Simulation summary

Within rMS-RPBEl, hexagonal YSi2 is found to have a density of states within about 0.4 eV of the Fermi level of 0.526 states/eV per atom. S incorporated on the Se sublattice (S_Se) in YBiSe (P4/nmm) (12.5% S) was studied in AM05 (remark: doubtful: the k-mesh, or the interpolation on it, may be too coarse), where its density of states within about 0.4 eV of the Fermi level equals 0.160 states/eV per atom. B substituting for N (next to 3 Ti and 3 Zr) in ZrTiV2N4 (R-3m) (4.17% B) was studied in optB86b-vdW (remark: doubtful: the cells may differ in a second way, such as a distortion that only some of them made, so their differences needn't come from the stated change), where its density of states within about 0.4 eV of the Fermi level equals 0.573 states/eV per atom. Within r²SCAN+SOC, Cd substituting for Al (10-fold site) in LaAl (Cmcm) (1 in 16) is found to have a density of states within about 0.4 eV of the Fermi level of 0.620 states/eV per atom. A neutral missing O atom (V_O) (site 6 of 8) in CaLa3Ti4O12 (Pm) (40-atom cell) was studied in HSE, where its density of states within about 0.4 eV of the Fermi level equals 0.302 states/eV per atom. Within r²SCAN, Zn substituting for Fe in L10 FePt (P4/mmm) (6.25% Zn) is found to have a density of states within about 0.4 eV of the Fermi level of 0.589 states/eV per atom, a spin polarisation near the Fermi level of -55.02 %, a net spin moment of the cell of 53.84 μB and a largest spin moment on one atom of 3.348 μB. Cu substituting for Rh in RhPd7 (Fm-3m) (1 in 4) was studied in HSE, where its density of states within about 0.4 eV of the Fermi level equals 0.537 states/eV per atom, its spin polarisation near the Fermi level equals -68.45 % and its largest spin moment on one atom equals 1.658 μB. Within HSE12s, neutral La on the Au site (La_Au) in LaAuIn5 (P4/mmm) (28-atom cell) is found to have a density of states within about 0.4 eV of the Fermi level of 0.435 states/eV per atom. ordered TiV4Ge0.5Si2.5 (P1) was studied in r²SCAN+SOC, where its density of states within about 0.4 eV of the Fermi level equals 0.751 states/eV per atom. Within r²SCAN, a neutral missing Ta atom (V_Ta) (8-fold site) in Ta3W4 (I4/mmm) (35-atom cell) is found to have a density of states within about 0.4 eV of the Fermi level of 0.680 states/eV per atom. In3NSb2 (I-4m2) was studied in r²SCAN+SOC, where its density of states within about 0.4 eV of the Fermi level equals 0.204 states/eV per atom. A neutral missing Co atom (V_Co) in Zr3Co2In3 (P31m) (24-atom cell) was studied in HSEsol, where its density of states within about 0.4 eV of the Fermi level equals 0.438 states/eV per atom.